DFT results

Ti4AlSiN2 [P-6m2] was studied in LDA, where its theoretical band-gap energy equals 0.00 eV. Vac_{Li}^0 (9-fold site) in alpha-trilithium antimonide (under +2.4% of biaxial strain in the (0001) plane, 24-atom cell, Sb-rich) was studied in SCAN (remark: doubtful: it includes the strain energy of another functional's geometry), where its formation enthalpy equals 0.88 eV. A (11-20)-oriented surface of ordered In0.5Ga0.5P [P3m1] (6.0 Å film) was studied in PBEsol, where its valence band maximum below the vacuum level equals 5.54 eV. Within rVV10, Te_{Zn}^0 in zinc telluride (ZnTe) [P-3m1] (36-atom cell, Zn-rich) is found to have a formation enthalpy of 2.84 eV. Within PBEsol, the (110) surface of TlCl [Fm-3m] (11.2 Å film) is found to have a theoretical smallest direct gap of 1.891 eV. As measured, bulk TlCl (Pm-3m) has a smallest direct gap of 3.42 eV. A (010)-oriented surface of Hf2Se3 [P21/m] (11.0 Å film) was studied in r2SCAN, where its E_surf equals 0.84 J/m2. Within r2SCAN, BaCaIr2O8 [C2] is found to have an electronic DOS in a window of about ±0.4 eV centered on the Fermi energy of 0.432 states/eV per atom, a spin polarization near the Fermi level of 67.60 % and a largest atomic spin magnetic moment of 0.551 Bohr magnetons. Within LDA, a (110)-oriented surface of KTlCl2 [Fm-3m] (10.6 Å film) (remark: doubtful: it includes the strain energy of another functional's geometry) is found to have an E_surf of 0.25 J/m2.